DFT results

- Sr₆N₂BiSb (Fm-3m): GLLB-SC directionally averaged hole effective mass (harmonic mean) 0.295 m0